{"formula": "NbSeSH", "sg": "R3m", "case": "1 + 1 superlattice", "xc": "SCAN+rVV10", "effective mass of electrons [m₀]": 0.69}
{"formula": "Mg4RhAu2Ag", "sg": "R-3m", "xc": "v2-sregTM", "D(E) averaged from about 0.4 eV below to about 0.4 eV above EF [states/eV per atom]": 0.341}